Calculated properties

[r2SCAN] low-density amorphous InGaZnO4 (5.53 g/cm³), In atom (neighbours O at 2.07, 2.15, 2.23, 2.24, 2.25 and 2.34 Å; nearest metal Ga at 3.09 Å; 4.01 Å from the defect) at an O vacancy (charge +1; the missing O was bonded to 2 In and 1 Zn; nearest metals In at 2.1 Å, In at 2.1 Å, Zn at 2.7 Å, Zn at 3.6 Å and Zn at 3.7 Å) (remark: not checked against measurements; a learned potential made the glass; it may ionize in a larger cell; this method's Ga and In couplings were 30 to 70% too small in two measured radicals; the isotropic part lacks core polarization; this form is never the stable one in HSE06): isotropic hyperfine interaction with the indium-115 nucleus = 77.1 MHz, principal value of A(¹¹⁵In) with the smallest magnitude = 76.7 MHz, principal value of A(¹¹⁵In) with the second-largest magnitude = 77.0 MHz, largest-magnitude principal value of the ¹¹⁵In hyperfine tensor = 77.5 MHz